First-principles data

Within PBEsol, TiPt7Si5Ge3 in Pm (+0.75% uniaxial strain along [100]) is found to have an electronic DOS in a window of about ±0.4 eV centered on the Fermi energy of 0.404 states/eV per atom, a strain energy E$_{s}$ of 0.339 meV/atom and an axial stress under uniaxial loading (tensile positive) of 0.984 GPa.
InGaPAs in Pmm2 was studied in PW91 (remark: without LO-TO splitting), where its maximum zone-center phonon frequency (no LO-TO splitting) equals 312 cm^-1.
Within PBEsol, IrCu in P$\bar{6}$m2 (on the lattice of CoCu) is found to have an electronic DOS in a window of about ±0.2 eV centered on the Fermi energy of 0.864 states/eV per atom and an average v$_{F}$ of 4.207 10⁵ m/s.
cubic CsPbF$_{3}$ in Pm$\bar{3}$m (-1.5% biaxial strain in the (001) plane) was studied in PBE+D3(BJ), where its strain energy E$_{s}$ equals 3.794 meV/atom and its mean in-plane normal stress in the tension-positive convention equals -1.581 GPa.
Within optB88-vdW, Pb2Cd3ZnSe6 in P4/mmm (at 2 GPa) is found to have an electronic DOS in a window of about ±0.4 eV centered on the Fermi energy of 0.183 states/eV per atom.
Within Stillinger-Weber (force field), wurtzite GaN in P6$_{3}$mc (+3.6% biaxial strain in the (0001) plane, other dimensions held) is found to have a strain energy E$_{s}$ of 43.93 meV/atom and a mean in-plane normal stress in the tension-positive convention of 16.02 GPa.
MgCdCu$_{2}$O$_{4}$ in P3m1 was studied in PET-OMat-S (machine-learned potential), where its average volume per atom equals 13.0 Å³/atom.
Within PBE0, CuInHfTiO6 in R3 is found to have a calculated minimum direct band gap of 3.225 eV.
Within GFN1-xTB (tight binding), Ga3ScO6 in R-3 is found to have an average volume per atom of 10.2 Å³/atom.
Within LAK, TaNb$_{2}$C$_{3}$ in Immm is found to have an electronic DOS in a window of about ±0.2 eV centered on the Fermi energy of 0.314 states/eV per atom.
Within PBE+D3(BJ), AuGaSSe in P3m1 (on the lattice of AuAlSSe) is found to have an electronic DOS in a window of about ±0.2 eV centered on the Fermi energy of 0.219 states/eV per atom and an average v$_{F}$ of 2.817 10⁵ m/s.
Within PET-OMat-S (machine-learned potential), BaTaInSi$_{2}$ in Cmmm is found to have a ΔE$_{f}$ of -0.02 eV per atom.